C7H6ClNO5 [#4]; r2SCAN+rVV10 shifted to the HSE06 gap; refractive index (589 nm, 45° from c): 1.48; index of refraction along b at a wavelength of 589 nm: 1.90; refractive index at 589 nm in a direction 39° from the a axis: 1.98
Na3Bi2USe6 [#12]; r2SCAN+rVV10 shifted to the HSE06 gap; refractive index at 589 nm in a direction 19° from the a axis: 2.83; refractive index (589 nm, 8° from c): 2.81; refractive index for 589 nm light polarised at an angle of 15° to the b-axis: 3.00
Ac2CoPuO8 [#2]; r2SCAN+U shifted to the HSE06 gap; refractive index at 589 nm in a direction 38° from the a axis: 2.14; refractive index for 589 nm light polarised at an angle of 50° to the b-axis: 2.49; refractive index (589 nm, 28° from c): 2.54
Te4O9 [#148]; r2SCAN+rVV10 shifted to the HSE06 gap; refractive index at 589 nm (E ⊥ c): 2.30; refractive index nc at 589 nm: 2.05
thallium dihydrogen arsenate [#122]; r2SCAN shifted to the HSE06 gap; refractive index at 589 nm (E ⊥ c): 1.84; refractive index nc at 589 nm: 1.80
CsCeTa2O7 [#123]; r2SCAN+U shifted to the HSE06 gap; refractive index at 589 nm (E ⊥ c): 1.96; refractive index nc at 589 nm: 2.01
Sr5La5CuNi4O20 [#1]; r2SCAN+U shifted to the HSE06 gap; refractive index for 589 nm light polarised at an angle of 42° to the b-axis: 1.03; refractive index (589 nm, 42° from c): 0.98; n(589 nm) for E ⊥ bc: 2.78
BaSrBiInO6 [#134]; r2SCAN shifted to the HSE06 gap; refractive index at 589 nm (E ⊥ c): 2.41; refractive index nc at 589 nm: 2.40
ZnInGaTeS3 [#1]; r2SCAN+rVV10 shifted to the HSE06 gap; refractive index at 589 nm in a direction 38° from the a axis: 2.67; refractive index (589 nm, 35° from c): 2.69; refractive index for 589 nm light polarised at an angle of 35° to the b-axis: 2.73
SnGeTe2 [#62]; r2SCAN+rVV10 shifted to the HSE06 gap; na(589 nm): 6.10; index of refraction along b at a wavelength of 589 nm: 4.19; refractive index nc at 589 nm: 4.31
Ge4SiS6 [#9]; r2SCAN+rVV10 shifted to the HSE06 gap; refractive index at 589 nm in a direction 18° from the a axis: 3.09; index of refraction along b at a wavelength of 589 nm: 3.09; refractive index (589 nm, 38° from c): 3.23
TlCuRhBr6 [#5]; r2SCAN+rVV10 shifted to the HSE06 gap; refractive index (589 nm, 33° from c): 2.00; refractive index at 589 nm in a direction 32° from the a axis: 2.32; index of refraction along b at a wavelength of 589 nm: 2.55